First-principles data

Q: What does rev-vdW-DF2 give for subsurface interstitial S under the stepped Rh(211) surface (1.4 S atoms/nm², most stable site up to 2.15 Å deep) (remark: this method missed its lab check on pure metals; a host atom moved far off its site)?
A: The absorption energy (S taken from gaseous H2S minus H2, negative if exothermic) is 0.01 eV and the energy relative to S on the surface is 2.69 eV.

Task: estimate the r2SCAN+rVV10 on rescaled rev-vdW-DF2 geometries result for subsurface interstitial N under the Si-terminated NbSi2(10-12) surface (1.0 N atoms/nm², most stable site up to 2.15 Å deep) (remark: the same calculation in rev-vdW-DF2 missed its lab check on pure metals).
Answer: absorption energy (N taken from gaseous NH3 minus 3/2 H2, negative if exothermic) 1.07 eV and energy relative to N on the surface 1.39 eV

Task: estimate the RPBE on rescaled rev-vdW-DF2 geometries result for Mo(111) with subsurface interstitial H (1.9 H/nm², most stable site at a depth of 2.15–4.3 Å).
Answer: absorption energy (H taken from gaseous ½ H2, negative if exothermic) 0.59 eV

Task: estimate the BEEF-vdW on rescaled rev-vdW-DF2 geometries result for Pd(111) with subsurface interstitial P (1.7 P/nm², most stable site at a depth of 2.15–4.3 Å) (remark: the same calculation in rev-vdW-DF2 missed its lab check on pure metals).
Answer: absorption energy (P taken from gaseous PH3 minus 3/2 H2, negative if exothermic) -1.44 eV and energy relative to P on the surface 0.28 eV

Task: estimate the rev-vdW-DF2 result for subsurface interstitial C under the Si/Ti-terminated Ti5Si3(0001) surface (2.1 C atoms/nm², most stable site up to 2.15 Å deep) (remark: this method missed its lab check on pure metals).
Answer: absorption energy (C taken from gaseous CH4 minus 2 H2, negative if exothermic) -1.46 eV and energy relative to C on the surface -2.29 eV

Q: What does RPBE on rescaled rev-vdW-DF2 geometries give for Co/Si-terminated CoSi(100) with N in a subsurface interstitial position (1.3 N/nm², most stable site at a depth of 2.15–4.3 Å) (remark: the same calculation in rev-vdW-DF2 missed its lab check on pure metals; the clean slab may be magnetic)?
A: The absorption energy (N taken from gaseous NH3 minus 3/2 H2, negative if exothermic) is 3.54 eV.

Task: estimate the RPBE on rescaled rev-vdW-DF2 geometries result for subsurface interstitial F under the Ti(0001) surface (1.9 F atoms/nm², most stable site 2.15 to 4.3 Å deep) (remark: the same calculation in rev-vdW-DF2 missed its lab check on pure metals; magnetic, but relaxed without spin).
Answer: absorption energy (F taken from gaseous HF minus ½ H2, negative if exothermic) -0.64 eV and energy relative to F on the surface 1.95 eV

Task: estimate the BEEF-vdW on rescaled rev-vdW-DF2 geometries result for O occupying an interstitial site under the N-terminated (10-11) surface of epsilon-TaN (1.2 O/nm², most stable site at depth ≤ 2.15 Å) (remark: the same calculation in rev-vdW-DF2 missed its lab check on pure metals; metastable, as a structure with a displaced host atom lies lower).
Answer: absorption energy (O taken from gaseous H2O minus H2, negative if exothermic) 0.39 eV and energy relative to O on the surface 2.64 eV